First-principles data

Within HSE06 ΔSCF on r²SCAN+rVV10 geometries, a C atom (in C6H14N; bonded to H, N and 2 C; C-N 1.47 Å, C-C 1.53 to 1.54 Å) of the adsorbed product of the step SiH3* → SiH2* + H* (earlier: SiH3(NiPr2) dissociates at its bond to NiPr2) on clean anatase TiO2(101) (θ = 0.86 nm⁻²) (remark: its lab check passed, but had no case like this; the product may have lower forms) is found to have a C 1s core-level binding energy (CLBE, from the surface's pre-adsorption vacuum level, aligned to one measured peak) of 290.85 eV. A C atom (in a molecule with no bond to the surface; bonded to 3 H and N; one of 6 alike) of intact adsorbed ZrCp(NMe2)3 on (0001) face of beta-Si3N4 bearing 6.0 NH2 and 6.0 NH species per square nanometre (θ = 0.67 nm⁻²) was studied in HSE06 ΔSCF on r²SCAN+rVV10 geometries (remark: its lab check passed, but had no case like this), where its C 1s core-level binding energy (CLBE, from the surface's pre-adsorption vacuum level, aligned to one measured peak) equals 289.83 eV. A C atom (in C5H7O2; bonded to O and 2 C; one of 2 alike) of reacted acetylacetone (enol) (split into C5H7O2 (on Hf) and H (on O)) on HfO2(-111) (monoclinic, hydroxylated, 2.3 terminal OH + 2.3 bridging OH + 2.3 H2O per nm²) (θ = 0.76 nm⁻²) was studied in HSE06 ΔSCF on r²SCAN+rVV10 geometries (remark: its lab check passed, but had no case like this; other products may be lower), where its C 1s core-level binding energy (CLBE, from the surface's pre-adsorption vacuum level, aligned to one measured peak) equals 292.05 eV. A C atom (in C5H5Mg; bonded to H, 2 C and Mg; one of 5 alike) of reacted MgCp2 (split into C5H5Mg (on Cu) and C5H5 (on Cu)) on adsorbate-free Cu (100) facet (θ = 0.99 nm⁻²) was studied in RPBE ΔSCF on r²SCAN+rVV10 geometries (remark: its lab check passed, but had no case like this; other products may be lower; a charge-transfer final state, so the main line may lie higher), where its C 1s core-level binding energy relative to EF (calibrated against one experimental peak) equals 284.47 eV. Within RPBE ΔSCF on r²SCAN+rVV10 geometries, a C atom (in C2H6N; bonded to 3 H and N; one of 2 alike) of the adsorbed product of the step SiMe3(NMe2) → SiMe3* + NMe2* on W(110), with half a layer of O in threefold hollows (2×1) (coverage 0.88 per nm²) (remark: its lab check passed, but had no case like this; the product may have lower forms) is found to have a C 1s core-level binding energy relative to EF (calibrated against one experimental peak) of 285.21 eV. Within HSE06 ΔSCF on r²SCAN+rVV10 geometries, a C atom (bonded to 3 H and N; one of 8 alike) of intact adsorbed Zr(NMe2)4 on amorphous Al2O3 surface at a coverage of 7.2 OH per nm² (θ = 0.45 nm⁻²) (remark: its lab check passed, but had no case like this; one small patch, and a learned potential made the glass; the surface is metastable, as it has a lower form; at best metastable, as a reacted form is lower) is found to have a C 1s core-level binding energy (CLBE, from the surface's pre-adsorption vacuum level, aligned to one measured peak) of 290.52 eV. A C atom (in C2H8N, which has no bond to the surface; bonded to 3 H and N; one of 2 alike) of reacted HNMe2 (turned into C2H8N (with H from the slab, with no bond to the surface)) on α-quartz SiO2(10-10) with 7.6 vicinal OH/nm² (θ = 0.76 nm⁻²) was studied in r²SCAN ΔSCF on r²SCAN+rVV10 geometries (remark: its lab check passed, but had no case like this; other products may be lower), where its C 1s core-level binding energy (CLBE, from the surface's pre-adsorption vacuum level, aligned to one measured peak) equals 292.60 eV. Within PBEsol ΔSCF on r²SCAN+rVV10 geometries, a C atom (in C2H5O; bonded to 3 H and C) of reacted EtOH (split into C2H5O (on Zr) and H (on O)) on clean monoclinic ZrO2(001) surface (θ = 0.93 nm⁻²) (remark: its lab check passed, but had no case like this; the surface is metastable, as it has a lower form; other products may be lower) is found to have a C 1s core-level binding energy (CLBE, from the surface's pre-adsorption vacuum level, aligned to one measured peak) of 290.06 eV.